PdSnTe3 in C2/m / r²SCAN+rVV10 / barycentre of the filled part of the Te 5s band referenced to the valence band edge E<sub>v</sub>: -11.28 eV / Te 5p orbital occupancy per atom: 4.2 / barycentre of the filled part of the Te 5p band referenced to the valence band edge E<sub>v</sub>: -2.77 eV
B2 Br8 Cs1 K1 in P-3, #147 / r²SCAN+rVV10 / barycentre of the filled part of the Br 4p band referenced to the valence band edge E<sub>v</sub>: -1.42 eV
Ag2 Na2 Np1 Te4 in C2/m, #12 / r²SCAN+rVV10 / barycentre of the filled part of the Te 5s band referenced to the valence band edge E<sub>v</sub>: -10.90 eV / Te 5p orbital occupancy per atom: 4.7 / barycentre of the filled part of the Te 5p band referenced to the valence band edge E<sub>v</sub>: -2.33 eV
GaSeS in P1 / r²SCAN+rVV10 / barycentre of the filled part of the S 3p band referenced to the valence band edge E<sub>v</sub>: -3.16 eV